When YUBi2 (space group P4/mmm) is calculated with DFT (PBEsol) (remark: doubtful), the energy of mixing from UBi and YBi in the Fm-3m structure is 8.322 meV/atom.